Calculated properties

BLYP gives Ge7 Si1 Sn2 in No. 44 a density of states within about 0.4 eV of the Fermi energy of 0.097 states/eV per atom.
LDA+SOC gives Bi1 Sb1 Se6 Sn3 in No. 149 a density of states within about 0.4 eV of the Fermi energy of 0.176 states/eV per atom.
DFT-HSE06 gives TiMo2GaC2 in P63/mmc (on the lattice of TiMo2AlC2) a density of states within about 0.4 eV of the Fermi energy of 0.328 states/eV per atom.
r2SCAN+D3(BJ) predicts that Nb4S3Se5 in P3m1 (+1.2% uniaxial strain along [1-100]) has a density of states within about 0.4 eV of the Fermi energy of 0.706 states/eV per atom, a total energy per atom referenced to zero strain of 1.380 meV atom⁻¹ and a σ (uniaxial, tension positive) of 1.667 GPa.
WC predicts that Cs1 S1 Se2 V1 in No. 2 has a density of states within about 0.4 eV of the Fermi energy of 0.340 states/eV per atom, a spin polarization near EF of 4.51 % and a maximum spin magnetic moment on a single atom of 0.783 Bohr magnetons.
rev-vdW-DF2 predicts that YZr2Rh2Pt in I4/mmm has a density of states within about 0.4 eV of the Fermi energy of 0.782 states/eV per atom.
optB88-vdW predicts that Cu5 Rh1 in No. 10 has a density of states within about 0.4 eV of the Fermi energy of 0.547 states/eV per atom.
EV93 gives Fe3 Sc1 Ti2 in No. 123 a density of states within about 0.4 eV of the Fermi energy of 0.883 states/eV per atom.
LDA+SOC predicts that CSi3 in Pmmn has a density of states within about 0.4 eV of the Fermi energy of 0.108 states/eV per atom.
DFT-HSE06 gives Be3 Fe1 in No. 123 (under uniaxial strain of -1.6% in the [110] direction) (remark: not the ground state; doubtful: it relaxed to a cell whose proportions differ from the given one's by over 8%) a density of states within about 0.4 eV of the Fermi energy of 0.241 states/eV per atom, a frequency of the highest optical mode at Γ in the computed cell of 598.1 cm⁻¹, a maximum spin magnetic moment on a single atom of 2.346 Bohr magnetons, a total energy per atom referenced to zero strain of 1.560 meV atom⁻¹ and a σ (uniaxial, tension positive) of -3.670 GPa.
DFT-PBEsol predicts that 9R-barium ruthenium trioxide (under uniaxial strain of -0.8% in the [0001] direction) has a density of states within about 0.4 eV of the Fermi energy of 0.594 states/eV per atom, a total energy per atom referenced to zero strain of 0.589 meV atom⁻¹ and a σ (uniaxial, tension positive) of -1.723 GPa.
DFT-r2SCAN gives Ag1 Au3 Pd6 Sn2 in No. 8 a density of states within about 0.4 eV of the Fermi energy of 0.299 states/eV per atom, a frequency of the highest optical mode at Γ in the computed cell of 186.8 cm⁻¹ and a Pd3Ag2Sn–Pd3Au2Sn mixing energy (Cmmm endmembers as reference) of -4.238 meV atom⁻¹.